1. MgCo₂Mn₂O₈ [Imm2, no. 44]: r2SCAN+U and HSE06 single-crystal elastic constant C11 262 GPa, single-crystal elastic constant C12 88.7 GPa, single-crystal elastic constant C13 127 GPa, single-crystal elastic constant C22 288 GPa, single-crystal elastic constant C23 118 GPa, single-crystal elastic constant C33 225 GPa
2. Ga2S3 [Imm2]: r²SCAN single-crystal elastic constant C11 117 GPa, single-crystal elastic constant C12 3.5 GPa, single-crystal elastic constant C13 20.8 GPa, single-crystal elastic constant C22 79.5 GPa, single-crystal elastic constant C23 22.5 GPa, single-crystal elastic constant C33 49.5 GPa
3. lithium peroxide [P6̄2m, no. 189]: r²SCAN single-crystal elastic constant C11 181 GPa, single-crystal elastic constant C12 50.2 GPa, single-crystal elastic constant C13 5.9 GPa, single-crystal elastic constant C33 256 GPa, single-crystal elastic constant C44 20.5 GPa
4. Cu₃PSe₃S [Cm, no. 8]: r²SCAN single-crystal elastic constant C11 121 GPa, single-crystal elastic constant C12 39.9 GPa, single-crystal elastic constant C13 64.3 GPa, single-crystal elastic constant C22 127 GPa, single-crystal elastic constant C23 64.3 GPa, single-crystal elastic constant C33 100 GPa